Formula	System	Method	Remark	(+4/+2) trap energy level above the β-Ga2O3 valence band (ET − EV) [eV]
near-interface O vacancy complexed with 2 H atoms at a-SiO2/β-Ga2O3(-201)	β-Ga2O3, 1.0 Å from interface 1	DFT-r2SCAN	one site in one model; the passivant doesn't stay bonded at the defect; includes a wider rearrangement of the stack; its depth differs with its charge; the same calculation in HSE06 missed its lab check	1.35